low-density a-InGaZnO₄ (ρ = 4.75 g/cm³), Ga atom (bonded to 4 O; 3.72 Å from the defect) at an O vacancy holding two H (charge 0; as two H on metals; the missing O was bonded to 2 In, 1 Ga and 1 Zn; nearest metals In at 2.0 Å, Ga at 2.3 Å, In at 2.5 Å, Zn at 2.5 Å and Zn at 3.4 Å); HSE06 on r2SCAN geometries (remark: such values missed their lab check; a learned potential made the glass); quadrupole coupling C_Q of ⁷¹Ga: -26.4 MHz